Calculated properties

## LuAu$_{2}$ (space group No. 191)
HSE06 hybrid DFT results
lowest optical phonon at the zone centre (negative if imaginary): 49.53 cm⁻¹

## Ga$_{3}$AlBN$_{5}$ (space group No. 160)
DFT (PBEsol) results
lowest optical phonon at the zone centre (negative if imaginary): 91.30 cm⁻¹

## Au$_{2}$HgSiS$_{3}$Se (space group No. 8)
MACE-MPA-0 (machine-learned potential) results
remark: doubtful: it relaxed to a cell whose proportions differ from the given one's by over 8%
lowest optical phonon at the zone centre (negative if imaginary): 20.36 cm⁻¹

## ordered Cs$_{0.5}$K$_{0.5}$SnAs (space group No. 156)
DFT (PBEsol) results
lowest optical phonon at the zone centre (negative if imaginary): 35.89 cm⁻¹

## CaRhN (space group No. 131)
DFT (PBEsol) results
lowest optical phonon at the zone centre (negative if imaginary): 96.24 cm⁻¹
refractive index at 193 nm: 1.533
extinction coefficient at 193 nm: 1.257

## CaK$_{2}$I$_{4}$ (space group No. 12)
DFT (PBEsol) results
lowest optical phonon at the zone centre (negative if imaginary): 35.21 cm⁻¹

## BaPd$_{2}$Si$_{2}$ (space group No. 129)
r2SCAN meta-GGA results
lowest optical phonon at the zone centre (negative if imaginary): 46.84 cm⁻¹

## B$_{8}$AsP$_{3}$Sb$_{4}$ (space group No. 5)
PET-OMAD-S (machine-learned potential) results
lowest optical phonon at the zone centre (negative if imaginary): 102.0 cm⁻¹

## CO2 (space group Pnma), at 1 GPa
rVV10 results
lowest optical phonon at the zone centre (negative if imaginary): 52.64 cm⁻¹

## BaRhO6I (space group P312)
DFT (PBEsol) results
lowest optical phonon at the zone centre (negative if imaginary): 93.63 cm⁻¹
mean electronic relative permittivity: 5.641
long-wavelength refractive index (mean over directions): 2.375

## AgHgPS$_{4}$ (space group No. 82)
PET-MAD-S 1.6+D3(BJ) (machine-learned potential) results
lowest optical phonon at the zone centre (negative if imaginary): 32.98 cm⁻¹

## PtAu2Cu4 (space group Cmmm)
EAM (force field) results
remark: doubtful: it relaxed to a cell whose proportions differ from the given one's by over 8%
lowest optical phonon at the zone centre (negative if imaginary): -33.95 cm⁻¹

## ordered MgS$_{0.6}$Se$_{0.4}$ (space group No. 71)
DFT (PBEsol) results
lowest optical phonon at the zone centre (negative if imaginary): 91.74 cm⁻¹

## LiTaS$_{3}$ (space group No. 62)
MACE-MPA-0+D3(BJ) (machine-learned potential) results
lowest optical phonon at the zone centre (negative if imaginary): -145.9 cm⁻¹

## C$_{18}$H$_{10}$Br$_{2}$N$_{2}$O$_{4}$ (space group No. 14), P = 1 GPa
PET-MAD-S 1.6+D3(BJ) (machine-learned potential) results
remark: doubtful: the cell's symmetry or starting geometry may have kept it from a lower structure
lowest optical phonon at the zone centre (negative if imaginary): 35.13 cm⁻¹

## MnInAl2 (space group I4/mmm)
DFT-LDA results
lowest optical phonon at the zone centre (negative if imaginary): 110.1 cm⁻¹

## MgSnH$_{6}$ (space group No. 149)
PET-MAD-S 1.6 (machine-learned potential) results
lowest optical phonon at the zone centre (negative if imaginary): 211.3 cm⁻¹

## Ni$_{5}$PdAl$_{2}$ (space group No. 139)
DFT (PBEsol) results
lowest optical phonon at the zone centre (negative if imaginary): 102.2 cm⁻¹

## LaZrPd$_{6}$ (space group No. 123)
MACE-MPA-0 (machine-learned potential) results
lowest optical phonon at the zone centre (negative if imaginary): 80.63 cm⁻¹

## Ni3Tl2SeS (space group R3m)
r2SCAN meta-GGA results
lowest optical phonon at the zone centre (negative if imaginary): 61.77 cm⁻¹

## Ca$_{2}$CN$_{2}$H$_{2}$ (space group No. 164)
AM05 results
lowest optical phonon at the zone centre (negative if imaginary): 98.90 cm⁻¹

## TaCo$_{4}$Si$_{5}$ (space group No. 123)
PET-OMat-S (machine-learned potential) results
lowest optical phonon at the zone centre (negative if imaginary): 52.46 cm⁻¹

## Ga$_{6}$As$_{5}$Sb (space group No. 156)
DFT (PBEsol) results
lowest optical phonon at the zone centre (negative if imaginary): 34.25 cm⁻¹

## Co$_{8}$Rh$_{3}$ (space group No. 12)
SevenNet-0 (machine-learned potential) results
lowest optical phonon at the zone centre (negative if imaginary): 74.46 cm⁻¹